* HfZr2S4Se2 (P-3m1): r2SCAN conduction-band effective mass 0.60 m_0